SrLaMgTaO6 in P21, (012) surface by DFT (r2SCAN) → surface energy 1.46 J m⁻²
Na2Ge2O3 in I2_13 by DFT (r2SCAN) → ΔHf -1.55 eV per atom